Computed values

Zr2Si [I4/mcm, #140], anti-site disordering, long-range order parameter S = 0.74, with 1 fully ordered and 0 fully disordered
functional: GGA-PBEsol
typical nearest-neighbor distance d(Si–Si): 2.58 Å
typical distance d(Si–Zr) to the closest Zr atom: 2.73 Å
typical nearest-neighbor distance d(Zr–Zr): 2.94 Å